C4HfMoTa2(010) in C2/m, thickness t = 4.7 Å / HSE06 / calculated electronic band gap 0.00 eV
Hf2S3(010) in C2/m, thickness t = 10.6 Å / HSE06 / calculated electronic band gap 0.00 eV
MgTiO3 in P-1, (010) surface, 9.7 Å film / PBEsol / calculated electronic band gap 3.31 eV; vs measured: bulk MgTiO3 (R-3): band gap = 3.7 eV (298 K)
Br5CeCs2I in Cm / HSE06 / calculated electronic band gap 2.32 eV